Formula	Space group	System	Theory	Remark	E_vac − E_VBM [eV]
tetragonal Hf₂NiSi₂(100) surface	P4/mbm	6.1 Å thick film	HISS	-	3.96
Se₂Te	-	sheet	DFT-HSE06	doubtful: the cell's symmetry or starting geometry may have kept it from a lower structure	5.69
hexagonal BaO₃Pd(101̄0) surface	P6₃mc	14.7 Å thick film	r²SCAN+D3(BJ)	-	3.98
monoclinic Cd₂Cl₆Mg	C2/m	sheet, 1 ML	TASK	-	8.56
rhombohedral O₃Sn₂	R3̄	sheet, 1 ML	DFT-HSE06	-	6.18
MgZnS2	Pnma	(001) surface, 13.7 Å film	DFT-r2SCAN	-	5.93
CrSCl	Pmmn	sheet, 2 layers	LDA+U	-	6.86
monoclinic BaBiCuTe₃(010) surface	P2₁/m	4.4 Å thick film	DFT-HSE06	-	4.82
orthorhombic ordered Sn₀.₂₅Si₀.₇₅(100) surface	Pmmn	H-terminated 10.1 Å slab	DFT-r2SCAN	-	4.82
orthorhombic Al₂As₃In(010) surface	Pmn2₁	12.4 Å thick film	HISS	-	5.72
hexagonal MoN₂Zn(112̄0) surface	P6₃mc	4.3 Å thick film	optB88-vdW	-	4.98
monoclinic Ba₂CaMoO₆(010) surface	C2/m	8.8 Å thick film	DFT-PBEsol	-	5.28
monoclinic AgBaTe₃V(010) surface	P2₁/m	8.5 Å thick film	MS1	-	4.43
monoclinic HgISbTe(010) surface	Cm	10.6 Å thick film	DFT-r2SCAN	-	5.06
monoclinic I₃RbZn(001) surface	C2/m	17.5 Å thick film	EV93	-	5.68
monoclinic BrCoSe	C2/m	sheet, N = 4 layers	rVV10	-	5.42
Al5P2AsSb2	Imm2	(100) surface, 4.1 Å film	DFT-r2SCAN	-	5.84
LaBrI2	-	Se substituting for Br in a sheet, 1 in 8	SCAN+rVV10	-	6.54
tetragonal Ba₂Se₃(110) surface	I4₁md	8.6 Å thick film	DFT-r2SCAN	-	4.71
MgAg2TeSe4	Imma	(110) surface, 5.6 Å film	DFT-PBEsol	-	5.01
rhombohedral BiKSeTe(112̄0) surface	R3m	10.9 Å thick film	DFT (LDA)	-	4.59
ordered MoS₁.₂₅Se₀.₅Te₀.₂₅	-	neutral Te antisite on the Se site (site 2 of 2) in a sheet, 36-atom host supercell	DFT-PBEsol	doubtful	5.25
tetragonal ordered Cd₀.₂Hg₀.₈S₀.₄Se₀.₆(100) surface	I4̄m2	6.4 Å thick film	DFT-PBEsol	-	5.28
rhombohedral N₄Zr₃(112̄0) surface	R3̄m	3.4 Å thick film	DFT-r2SCAN	-	4.30
rhombohedral Ca₂LuO₆Sb(112̄0) surface	R3̄	5.7 Å thick film	optPBE-vdW	-	5.61
rhombohedral BiF₆Rb(112̄0) surface	R3̄	3.9 Å thick film	HISS	-	12.15
monoclinic GaInTe₃(001) surface	P2₁/c	5.5 Å thick film	DFT-r2SCAN	-	5.66
orthorhombic As₂Ge	Pbam	sheet, 1 ML	r²SCAN+D3(BJ)	-	5.38
rhombohedral ordered GeS₀.₂Se₀.₆Te₀.₂(112̄0) surface	R3m	4.0 Å thick film	BLYP	-	4.60
rhombohedral ordered Rb₀.₅Na₀.₅HgBr₃(112̄0) surface	R3̄	10.7 Å thick film	vdW-DF2	doubtful: the cells may differ in a second way, such as a distortion that only some of them made, so their differences needn't come from the stated change	7.00
rhombohedral As₄HgIn₄Se(112̄0) surface	R3m	6.5 Å thick film	AM05	-	4.97
rhombohedral CSc₂Se(112̄0) surface	R3m	5.6 Å thick film	HLE17	-	4.55